First-principles data

With r2SCAN meta-GGA, we obtain for Ga diffusing interstitially in diamond-cubic germanium (path: the lowest for long-range travel, charge +1) (remark: this method missed its lab check) a ΔP_min, lowest principal value of the transition-state elastic dipole tensor less the orientational average of the ground-state one (P > 0 for expansion) of -5.7 eV, an intermediate principal value of the saddle-point elastic dipole tensor relative to the orientation-averaged ground state (positive = expansive) of 6.0 eV and a largest eigenvalue of ΔP_ij = P_ij(saddle) − ⟨P_ij(ground state)⟩ averaged over orientations (positive for lattice expansion) of 6.0 eV.

Calculations on the etch step (*O)2SiF2 + HCl(g) → (*O)SiClF2 + *OH (HCl breaking the Si-O back bond; once the site has reacted with 1 HF) on amorphous SiO2 with 4.1 OH per nm² (at a site where one Si atom starts bonded to F at 1.57, F at 1.58, O at 1.59, O at 1.61 Å, 1.45 nm² cell) with transition-state theory on HSE06-D3(BJ)//r²SCAN+rVV10 (remark: r2SCAN+rVV10 missed its lab check on barriers; one patch of a glass that a learned potential made; one site of one small amorphous model; the surface is metastable, as it has a lower form) yield a log10 of the reaction rate per free site (s⁻¹) from the gas at 1 Torr and 25 °C of -14.6, a log10 of the reaction rate per free site (s⁻¹) from the gas at 1 Torr and 250 °C of -7.4, a log10 of the reaction rate per free site (s⁻¹) from the gas at 1 Torr and 600 °C of -3.4, a log10 k (k in s⁻¹) at 25 °C, starting from the adsorbed state of -12.1, a log10 k (k in s⁻¹) at 250 °C, starting from the adsorbed state of -1.9 and a log10 k (k in s⁻¹) at 600 °C, starting from the adsorbed state of 3.5.

Calculations on the gas-phase formation of SiH3SiCl3 and H2 from SiHCl3 and SiH4 by silylation with PW6B95-D3(BJ)//ωB97X-D3(BJ) (remark: not checked against measurements) yield an activation enthalpy ΔH‡ at 298 K for the singlet pathway from isolated reactants of 276.8 kJ/mol.

With r2SCAN meta-GGA, we obtain for an In atom (neighbours O at 2.05, 2.14 and 2.15 Å; H at 1.80 and 2.18 Å; nearest metal Zn at 3.25 Å; 1.8 Å from the defect) at an O vacancy holding two H (charge 0; as two H on metals; the missing O was bonded to 2 In and 1 Ga; nearest metals In at 1.8 Å, Ga at 2.1 Å, In at 2.4 Å, Ga at 3.1 Å and Zn at 3.4 Å) in amorphous In-Ga-Zn oxide (In:Ga:Zn = 3:1:2) (remark: such values missed their lab check, which had only other elements; a learned potential made the glass; includes a lasting rearrangement of the glass) an indium-115 quadrupolar coupling C_Q of -232 MHz and an EFG tensor asymmetry of 0.45.

Calculations on the reaction Si-H + NH3 → Si-NH2 + H2 of one molecule with one Si-H bond in hydrogenated amorphous silicon carbide (SiC:H) with 42% H (modelled as Si40C44H60) (at one 1.49 Å bond picked for a low transition state, with the attacked Si bonded to 1 H and 3 C, and the leaving H to 1 Si) with transition-state theory on r²SCAN+rVV10 (remark: not checked against measurements; the glass is a bond-switching model; the highest of 2 saddles; rough, as the saddle's unstable mode wasn't resolved; no tunnelling or back reaction) yield a log10(A/s⁻¹) at 25 °C (ZPE term included in A) of 10.7, a base-10 logarithm of the unimolecular rate constant in s⁻¹ for reaction of the pre-reactive complex at 400 °C of 0.1, a lg r at 400 °C (reaction frequency r per bond in s⁻¹, gas uptake equilibrated at 1 bar) of -3.4, a log10(A/s⁻¹) at 400 °C (ZPE term included in A) of 10.6, a base-10 logarithm of the unimolecular rate constant in s⁻¹ for reaction of the pre-reactive complex at 900 °C of 4.5 and a lg r at 900 °C (reaction frequency r per bond in s⁻¹, gas uptake equilibrated at 1 bar) of 0.2.

Calculations on the polar Pca2₁ phase of Hf0.5Zr0.5O2 with 12.5 cat.% La and 12.5 cat.% Ta (cell and ions relaxed to zero stress, single Hf12Zr12La4Ta4O64 SQS cell, single-domain state, 1 along the long axis, 3 along P measured from the fluorite phase) with r²SCAN+rVV10 (remark: not checked against measurements; the polar phase is strongly distorted) yield an elastic constant C44 of 65 GPa, an elastic constant C55 of 26 GPa and an elastic constant C66 of 69 GPa.

With DFT (PBEsol), we obtain for Ta-alloyed Ir(111), with a top-layer Ta fraction of 0.25 (remark: the added element's arrangement is assumed) a WF of 5.36 eV.

Calculations on Li-Hf co-doped wurtzite GaN with 12.5% Li and 25% Hf on the cation sites (no applied stress, one SQS realization with cell contents Ga30Hf12Li6N48, uniformly poled (one domain)) with HSE06 hybrid DFT (remark: the same calculation in r2SCAN+rVV10 missed its lab check) yield a piezo coefficient d33 of 30.6 pm/V, a piezo coefficient d31 of -9.8 pm/V, a piezo coefficient d15 of -2.1 pm/V and an effective thin-film piezoelectric constant d33,f, clamped in plane, along c of 17.31 pm/V.